DFT results

compound & system & functional & remark & net s spin on the atom (in its PAW sphere) [electrons] & net p spin on the atom (in its PAW sphere) [electrons] \\
\hline
a-InGaZnO$_{4}$ cooled at a rate of 270 × 10¹² K/s & O atom (neighbours Zn at 2.00 Å (which has 5 O), Zn at 2.03 Å (4 O), In at 2.07 Å (4 O), In at 2.30 Å (4 O); 3.05 Å from the defect) at an O vacancy holding one H (charge 0; as H on metal; the missing O was bonded to 2 In and 1 Ga; nearest metals Ga at 1.7 Å, In at 2.3 Å, In at 3.3 Å, Ga at 3.5 Å and Zn at 3.7 Å) & LAK on r2SCAN geometries & a learned potential made the glass; this form is never the stable one in HSE06 & 0.006 & 0.067 \\